Simulation summary

* Cs3Pm3PaS8 (R-3m): r2SCAN+rVV10 electron mass (in the ab plane) 0.62 m_e, electron mass (along c) 0.74 m_e
* Cs2NbCl4F2 (I4/mmm): r2SCAN+rVV10 electron mass (in the ab plane) 24 m_e, electron mass (along c) 13 m_e
* K2TlTiBr6 (P-1): r2SCAN+U+rVV10 electron mass (at 11° from a) 2.0 m_e, electron mass (at 7° from [1−1−1]) 3.6 m_e, electron mass (at 12° from [01−1]) 6.5 m_e
* C4H3N3O4Zn (Pca21): r2SCAN+rVV10 electron mass (along c) 18 m_e, electron mass (along b) 26 m_e, electron mass (along a) 50 m_e